Calculated properties

When Br substituting for Cl in Ac2NOCl (space group P3m1) (1 in 9) is calculated with PBEsol, the calculated maximum bandgap in the neighbourhood of the Fermi energy is 1.642 eV and the calculated energy gap between occupied and unoccupied states is 1.642 eV.
When substitutional tellurium on the selenium site (site 3 of 4) in SiSe2 (space group P21/c) (1 out of 32) is calculated with r2SCAN+D3(BJ), the calculated maximum bandgap in the neighbourhood of the Fermi energy is 2.501 eV and the calculated energy gap between occupied and unoccupied states is 2.501 eV. Measurements on undoped SiSe2 (phase not stated) find a band gap of 2.4 eV.
When a neutral tin-site vacancy in dolomite-type MnB2SnO6 (cell size N_atoms = 40) is calculated with HSE06, the calculated maximum bandgap in the neighbourhood of the Fermi energy is 1.671 eV, the calculated energy gap between occupied and unoccupied states is 1.532 eV, the total magnetic moment per cell is 16 μ_B and the highest spin magnetic moment among all atomic sites is 3.893 μ_B.
We ran r2SCAN+D3(BJ)-ATM on substitutional bromine on the oxygen site (next to 2 Al and 1 V) in AlVO4 (space group Pnc2) (1 out of 16) (remark: doubtful) and found that its calculated maximum bandgap in the neighbourhood of the Fermi energy is 0.947 eV.